hybrid DFT (HSE06) gives interstitial Au in α-quartz SiO2 in P3221 (charge +2, spin 1/2, about C2 symmetry, nucleus: O with 2 Si at 1.70 Å and 1 Au at 2.04 Å, 2.04 Å from the atom with the most spin, mean of 2 alike) a principal component of A(¹⁷O) with the smallest absolute value of -16.6 MHz, an intermediate-magnitude principal value of the ¹⁷O hyperfine tensor of -16.6 MHz, a largest-magnitude principal value of the ¹⁷O hyperfine tensor of -56.1 MHz and a core-polarization contribution to the ¹⁷O isotropic hyperfine coupling constant of 10.1 MHz.

hybrid DFT (HSE06) gives a vacancy of Al next to a vacancy of O in θ-Al2O3 in C2/m (charge +1, spin 1, on the Al site with 4 O at a mean 1.77 Å and the O site with 3 Al at a mean 1.83 Å, about C1 symmetry, nucleus: O with 2 Al at 1.89 to 1.90 Å, with the most spin) a principal component of A(¹⁷O) with the smallest absolute value of 43.1 MHz, an intermediate-magnitude principal value of the ¹⁷O hyperfine tensor of 43.8 MHz, a largest-magnitude principal value of the ¹⁷O hyperfine tensor of -157 MHz and a core-polarization contribution to the ¹⁷O isotropic hyperfine coupling constant of 56.0 MHz.

hybrid DFT (HSE06) predicts that interstitial Co in monoclinic HfO2 in P21/c (charge +3, spin 1, about Ci symmetry, nucleus: O with 3 Hf at 2.07 to 2.08 Å, 3.64 Å from the atom with the most spin, mean of 2 alike) has a principal component of A(¹⁷O) with the smallest absolute value of 0.15 MHz, an intermediate-magnitude principal value of the ¹⁷O hyperfine tensor of -0.22 MHz, a largest-magnitude principal value of the ¹⁷O hyperfine tensor of -1.97 MHz and a core-polarization contribution to the ¹⁷O isotropic hyperfine coupling constant of 0.21 MHz.